Calculated properties

In experiments on unstrained Fe3Ge (cubic L1_2 (ε1), Pm-3m), the saturation moment per atom is 1.65 μB (0 K). Fe₃Ge (No. 221) (+1.6% biaxial strain in the (001) plane, other dimensions held) was studied in r²SCAN, where its total magnetic moment per atom equals 1.98 μB/atom.

Within r²SCAN, InAgSn (No. 129) is found to have a mass density of 8.191 g/cm3, a mean nearest-neighbour distance of 3.021 angstrom, an a-axis length of 3.572 angstrom, a lattice constant c of 10.85 angstrom and a mean Sn-site bond distance (CN = 10) of 3.362 angstrom.

Within PBEsol, Ag₂BeI₂Br₂ (No. 42) is found to have a bulk modulus B of 17 GPa.

Within PET-OMAD-S (machine-learned potential), Tl₄As₃Bi (No. 38) (remark: without LO-TO splitting) is found to have a highest phonon wavenumber at q = 0 (without LO–TO splitting) of 177 cm^-1.